DFT results

crystal  case  functional  remark  result
V_O near the SiO2/GaN interface on the polar faces of GaN  0.7 Å into the amorphous SiO2 from interface 1, the Ga face, (0001), of GaN against SiO2, total charge 0, reaction: the O vacancy + H2 → 2 H on its cations  HISS  one path at one site in one model; not checked against measurements  initial-state energy, EIS, with the lone neutral site and H2 in the gas phase as the energy zero -0.01 eV; saddle-point energy relative to the neutral site and H2 at infinite separation 0.47 eV; final-state energy, EFS, with the bare neutral site and H2 in the gas phase as the energy zero -1.47 eV
regular In-O bond near the interface of amorphous Al2O3 on bixbyite In2O3(001)  0.6 Å into the bixbyite In2O3 from interface 2, total charge 0, reaction: In-O + H2 → In-H + H-O  RPBE  one path at one site in one model; not checked against measurements  initial-state energy, EIS, with the lone neutral site and H2 in the gas phase as the energy zero 1.04 eV; saddle-point energy relative to the neutral site and H2 at infinite separation 2.46 eV
near-interface oxygen vacancy in a-Al2O3/a-InGaZnO4  1.4 Å into the amorphous Al2O3 from interface 2, total charge 0, reaction: the O vacancy + H2 → 2 H on its cations  HISS  one path at one site in one model; not checked against measurements  initial-state energy, EIS, with the lone neutral site and H2 in the gas phase as the energy zero 0.30 eV; saddle-point energy relative to the neutral site and H2 at infinite separation 1.70 eV; final-state energy, EFS, with the bare neutral site and H2 in the gas phase as the energy zero -0.54 eV
a regular Al-O bond near the interface of amorphous Al2O3 on amorphous InGaZn4O7  2.9 Å into the amorphous Al2O3 from interface 1, total charge 0, reaction: Al-O + H2 → Al-H + H-O  DFT-r2SCAN  one path at one site in one model; the reactants have a lower arrangement; not checked against measurements  initial-state energy, EIS, with the lone neutral site and H2 in the gas phase as the energy zero 1.20 eV
V_O defect in the vicinity of the interface between a-Al2O3 and the (11-20) surface of ZnO  0.5 Å into the ZnO from interface 1, total charge 0, reaction: the O vacancy + H2 → 2 H on its cations  DFT-HSE06  one path at one site in one model; the H2 is bound to the site; not checked against measurements  initial-state energy, EIS, with the lone neutral site and H2 in the gas phase as the energy zero 0.69 eV; saddle-point energy relative to the neutral site and H2 at infinite separation 1.43 eV; final-state energy, EFS, with the bare neutral site and H2 in the gas phase as the energy zero -0.01 eV
near-interface oxygen vacancy in a-HfO2/a-SiO2  1.2 Å into the amorphous HfO2 from interface 1, total charge 0, reaction: the O vacancy + H2 → 2 H on its cations  r²SCAN+rVV10  one path at one site in one model; the H2 is bound to the site; not checked against measurements  initial-state energy, EIS, with the lone neutral site and H2 in the gas phase as the energy zero 0.39 eV; saddle-point energy relative to the neutral site and H2 at infinite separation 0.49 eV; final-state energy, EFS, with the bare neutral site and H2 in the gas phase as the energy zero -1.38 eV
oxygen vacancy near the interface between a HfO2/SiO2 stack and Si0.75Ge0.25(001) strained to the silicon lattice  0.7 Å into the amorphous SiO2 from interface 1, the upper (001) face of Si0.75Ge0.25 against SiO2, total charge 0, reaction: Si-Si + H2 → Si-H + H-Si  RPBE  one path at one site in one model; the reactants have a lower arrangement; not checked against measurements  initial-state energy, EIS, with the lone neutral site and H2 in the gas phase as the energy zero 0.78 eV
a regular Ga-O bond near the interface of amorphous Al2O3 on amorphous InGa3Zn2O8  1.3 Å into the amorphous Al2O3 from interface 1, total charge 0, reaction: among the atoms of Ga-O + H2, a step that breaks H-H and forms O-H and Al-H  DFT-r2SCAN  one path at one site in one model; not checked against measurements  initial-state energy, EIS, with the lone neutral site and H2 in the gas phase as the energy zero 1.00 eV; final-state energy, EFS, with the bare neutral site and H2 in the gas phase as the energy zero 1.94 eV
oxygen vacancy (V_O) close to the interface between amorphous SiO2 and amorphous InGaZnO4 (model 2)  1.8 Å into the amorphous SiO2 from interface 2, total charge 0, reaction: the O vacancy + H2 → 2 H on its cations  r²SCAN+rVV10  one path at one site in one model; not checked against measurements  initial-state energy, EIS, with the lone neutral site and H2 in the gas phase as the energy zero -0.10 eV; saddle-point energy relative to the neutral site and H2 at infinite separation 1.58 eV; final-state energy, EFS, with the bare neutral site and H2 in the gas phase as the energy zero -0.36 eV
near-interface oxygen vacancy in a-HfO2/a-Al2O3  0.9 Å into the amorphous Al2O3 from interface 1, total charge 0, reaction: the O vacancy + H2 → 2 H on its cations  RPBE  one path at one site in one model; not checked against measurements  initial-state energy, EIS, with the lone neutral site and H2 in the gas phase as the energy zero 1.11 eV; saddle-point energy relative to the neutral site and H2 at infinite separation 1.32 eV
regular Si-N bond near the interface of Si2N2O on Si(001)  2.2 Å into the amorphous Si2N2O from interface 1, total charge 0, reaction: Si-N + H2 → Si-H + H-N  RPBE  one path at one site in one model; not checked against measurements  initial-state energy, EIS, with the lone neutral site and H2 in the gas phase as the energy zero 1.05 eV; saddle-point energy relative to the neutral site and H2 at infinite separation 1.95 eV; final-state energy, EFS, with the bare neutral site and H2 in the gas phase as the energy zero 0.46 eV
near-interface oxygen vacancy in a-HfO2/a-InGaZnO4  2.6 Å into the amorphous InGaZnO4 from interface 2, total charge 0, reaction: the O vacancy + H2 → 2 H on its cations  RPBE  one path at one site in one model; not checked against measurements  initial-state energy, EIS, with the lone neutral site and H2 in the gas phase as the energy zero 1.22 eV; saddle-point energy relative to the neutral site and H2 at infinite separation 1.80 eV; final-state energy, EFS, with the bare neutral site and H2 in the gas phase as the energy zero 1.07 eV
an O vacancy near the interface of amorphous HfO2 on amorphous In3GaZn2O8  0.5 Å into the amorphous In3GaZn2O8 from interface 1, total charge 0, reaction: the O vacancy + H2 → 2 H on its cations  r²SCAN+rVV10  one path at one site in one model; not checked against measurements  initial-state energy, EIS, with the lone neutral site and H2 in the gas phase as the energy zero 0.20 eV; saddle-point energy relative to the neutral site and H2 at infinite separation 1.21 eV; final-state energy, EFS, with the bare neutral site and H2 in the gas phase as the energy zero 0.27 eV
O vacancy near the interface of nitrided SiO2 on Si(001)  5.0 Å into the amorphous SiO2 from interface 1, total charge 0, reaction: Si-Si + H2 → Si-H + H-Si  RPBE  one path at one site in one model; not checked against measurements  initial-state energy, EIS, with the lone neutral site and H2 in the gas phase as the energy zero 0.09 eV; saddle-point energy relative to the neutral site and H2 at infinite separation 2.66 eV; final-state energy, EFS, with the bare neutral site and H2 in the gas phase as the energy zero 0.77 eV
an O vacancy near the interface of amorphous Al2O3 on amorphous In3GaZn2O8  2.6 Å into the amorphous In3GaZn2O8 from interface 1, total charge 0, reaction: the O vacancy + H2 → 2 H on its cations  r²SCAN+rVV10  one path at one site in one model; the reactants have a lower arrangement; not checked against measurements  initial-state energy, EIS, with the lone neutral site and H2 in the gas phase as the energy zero 1.15 eV
near-interfacial oxygen vacancy in the Si4O5N2/Si(001) system  1.9 Å into the amorphous Si4O5N2 from interface 1, total charge 0, reaction: Si-Si + H2 → Si-H + H-Si  r²SCAN+rVV10  one path at one site in one model; not checked against measurements  initial-state energy, EIS, with the lone neutral site and H2 in the gas phase as the energy zero 0.27 eV; saddle-point energy relative to the neutral site and H2 at infinite separation 2.04 eV; final-state energy, EFS, with the bare neutral site and H2 in the gas phase as the energy zero -0.07 eV
an O vacancy near the interface of GeO2 on Ge(001)  2.1 Å into the amorphous GeO2 from interface 1, total charge 0, reaction: Ge-Ge + H2 → Ge-H + H-Ge  HISS  one path at one site in one model; may include a change elsewhere in the stack; not checked against measurements  initial-state energy, EIS, with the lone neutral site and H2 in the gas phase as the energy zero 0.21 eV; saddle-point energy relative to the neutral site and H2 at infinite separation 3.06 eV; final-state energy, EFS, with the bare neutral site and H2 in the gas phase as the energy zero 0.90 eV
near-interface oxygen vacancy in a-ZrO2/a-Al2O3  0.1 Å into the amorphous Al2O3 from interface 1, total charge 0, reaction: the O vacancy + H2 → 2 H on its cations  DFT-HSE06  one path at one site in one model; the start was held apart, and is no minimum; the H2 is bound to the site; not checked against measurements  initial-state energy, EIS, with the lone neutral site and H2 in the gas phase as the energy zero 0.77 eV
an O vacancy near the interface of HfO2/SiO2 on Si(110)  0.5 Å into the amorphous SiO2 from interface 1, the upper (110) face of Si against SiO2, total charge 0, reaction: Si-Si + H2 → Si-H + H-Si  DFT-HSE06  one path at one site in one model; not checked against measurements  initial-state energy, EIS, with the lone neutral site and H2 in the gas phase as the energy zero 0.81 eV; saddle-point energy relative to the neutral site and H2 at infinite separation 2.08 eV; final-state energy, EFS, with the bare neutral site and H2 in the gas phase as the energy zero 0.11 eV
near-interface oxygen vacancy in a-HfO2/a-InGaZn4O7  6.7 Å into the amorphous InGaZn4O7 from interface 1, total charge 0, reaction: the O vacancy + H2 → 2 H on its cations  RPBE  one path at one site in one model; not checked against measurements  initial-state energy, EIS, with the lone neutral site and H2 in the gas phase as the energy zero 0.96 eV; saddle-point energy relative to the neutral site and H2 at infinite separation 2.55 eV; final-state energy, EFS, with the bare neutral site and H2 in the gas phase as the energy zero 1.88 eV
Al2O3/GaN(0001) interface with a nearby oxygen vacancy  4.8 Å into the amorphous Al2O3 from interface 1, the Ga face, (0001), of GaN against Al2O3, total charge 0, reaction: the O vacancy + H2 → 2 H on its cations  DFT-HSE06  one path at one site in one model; not checked against measurements  initial-state energy, EIS, with the lone neutral site and H2 in the gas phase as the energy zero 1.13 eV; saddle-point energy relative to the neutral site and H2 at infinite separation 2.18 eV; final-state energy, EFS, with the bare neutral site and H2 in the gas phase as the energy zero 0.03 eV
single O vacancy in the near-interface region of an amorphous Al2O3/(-201)-oriented β-Ga2O3 structure  1.1 Å into the amorphous Al2O3 from interface 1, total charge 0, reaction: the O vacancy + H2 → 2 H on its cations  RPBE  one path at one site in one model; not checked against measurements  initial-state energy, EIS, with the lone neutral site and H2 in the gas phase as the energy zero 1.88 eV; saddle-point energy relative to the neutral site and H2 at infinite separation 2.35 eV; final-state energy, EFS, with the bare neutral site and H2 in the gas phase as the energy zero 0.02 eV
regular Hf-O bond near the interface of amorphous HfO2 on monolayer WS2  2.2 Å into the amorphous HfO2 from interface 1, total charge 0, reaction: Hf-O + H2 → Hf-H + H-O  HISS  one path at one site in one model; not checked against measurements  initial-state energy, EIS, with the lone neutral site and H2 in the gas phase as the energy zero 0.50 eV; saddle-point energy relative to the neutral site and H2 at infinite separation 1.23 eV; final-state energy, EFS, with the bare neutral site and H2 in the gas phase as the energy zero 0.91 eV
near-interface O vacancy at Al2O3 on cation-terminated In0.5Ga0.5As(001)  0.1 Å into the In0.5Ga0.5As from interface 1, the upper cation-terminated (001) face of In0.5Ga0.5As against Al2O3, total charge 0, reaction: the O vacancy + H2 → 2 H on its cations  HISS  one path at one site in one model; an end point may not be fully relaxed; not checked against measurements  initial-state energy, EIS, with the lone neutral site and H2 in the gas phase as the energy zero 0.06 eV; saddle-point energy relative to the neutral site and H2 at infinite separation 2.21 eV; final-state energy, EFS, with the bare neutral site and H2 in the gas phase as the energy zero 1.22 eV
regular Si-O bond near the interface of SiO2 on the polar faces of Al0.25Ga0.75N  1.6 Å into the amorphous SiO2 from interface 1, the metal face, (0001), of Al0.25Ga0.75N against SiO2, total charge 0, reaction: Si-O + H2 → Si-H + H-O  HISS  one path at one site in one model; may include a change elsewhere in the stack; not checked against measurements  initial-state energy, EIS, with the lone neutral site and H2 in the gas phase as the energy zero -0.11 eV; saddle-point energy relative to the neutral site and H2 at infinite separation 1.13 eV; final-state energy, EFS, with the bare neutral site and H2 in the gas phase as the energy zero -0.50 eV
O vacancy near the interface of SiO2 on relaxed Si0.25Ge0.75(001)  0.1 Å into the Si0.25Ge0.75 from interface 1, total charge 0, reaction: Si-Si + H2 → Si-H + H-Si  r²SCAN+rVV10  one path at one site in one model; the reactants have a lower arrangement; not checked against measurements  initial-state energy, EIS, with the lone neutral site and H2 in the gas phase as the energy zero 0.62 eV
a regular Al-O bond near the interface of Al2O3 on Ge(001)  0.9 Å into the amorphous Al2O3 from interface 1, the upper (001) face of Ge against Al2O3, total charge 0, reaction: Al-O + H2 → Al-H + H-O  RPBE  one path at one site in one model; not checked against measurements  initial-state energy, EIS, with the lone neutral site and H2 in the gas phase as the energy zero 0.38 eV; saddle-point energy relative to the neutral site and H2 at infinite separation 2.73 eV
regular Ga-O bond near the interface of amorphous SiO2 on β-Ga2O3(010)  1.5 Å into the β-Ga2O3 from interface 1, total charge 0, reaction: Ga-O + H2 → Ga-H + H-O  r²SCAN+rVV10  one path at one site in one model; not checked against measurements  initial-state energy, EIS, with the lone neutral site and H2 in the gas phase as the energy zero 0.79 eV; saddle-point energy relative to the neutral site and H2 at infinite separation 2.08 eV; final-state energy, EFS, with the bare neutral site and H2 in the gas phase as the energy zero 1.37 eV
regular Al-O bond near the interface of Al2O3 on Ga-terminated GaAs(001)  1.2 Å into the amorphous Al2O3 from interface 1, the upper cation-terminated (001) face of GaAs against Al2O3, total charge 0, reaction: Al-O + H2 → Al-H + H-O  HISS  one path at one site in one model; not checked against measurements  initial-state energy, EIS, with the lone neutral site and H2 in the gas phase as the energy zero 0.59 eV; saddle-point energy relative to the neutral site and H2 at infinite separation 1.21 eV; final-state energy, EFS, with the bare neutral site and H2 in the gas phase as the energy zero 1.13 eV
V_O near the SiO2/Si0.75Ge0.25(001) interface, Si0.75Ge0.25 strained to Si  0.9 Å into the Si0.75Ge0.25 from interface 1, total charge 0, reaction: Si-Si + H2 → Si-H + H-Si  HISS  one path at one site in one model; the reactants have a lower arrangement; not checked against measurements  initial-state energy, EIS, with the lone neutral site and H2 in the gas phase as the energy zero 0.13 eV
regular Si-N bond near the interface of nitrided SiO2 on the polar faces of 4H-SiC  0.3 Å into the amorphous SiO2 from interface 1, the Si face, (0001), of 4H-SiC against nitrided SiO2, total charge 0, reaction: Si-N + H2 → Si-H + H-N  DFT-HSE06  one path at one site in one model; not checked against measurements  initial-state energy, EIS, with the lone neutral site and H2 in the gas phase as the energy zero 0.59 eV; final-state energy, EFS, with the bare neutral site and H2 in the gas phase as the energy zero 1.30 eV
V_S near the a-Al2O3/1L-MoS2 interface  1.5 Å into the monolayer MoS2 from interface 1, total charge 0, reaction: the S vacancy + H2 → 2 H on its cations  RPBE  one path at one site in one model; not checked against measurements  initial-state energy, EIS, with the lone neutral site and H2 in the gas phase as the energy zero 0.39 eV; saddle-point energy relative to the neutral site and H2 at infinite separation 1.08 eV; final-state energy, EFS, with the bare neutral site and H2 in the gas phase as the energy zero 0.20 eV